Computed values

At the PBEsol+D3(BJ) level, trigonal Al2MgO6Si (P-3m1, #164) shows a hole mass (harmonic mean over directions) of 1.253 m_e.